An O atom (bonded to 2 In and 2 Ga at 1.83 to 2.26 Å) in melt-quenched amorphous InGaZnO4 (quench rate 270 K/ps) (defect-free, quenched sample 1) was studied in r²SCAN with semicore states (remark: such values missed their lab check; a learned potential made the glass; the sign means little, as η is near 1), where its ¹⁷O C_Q equals 2.45 MHz.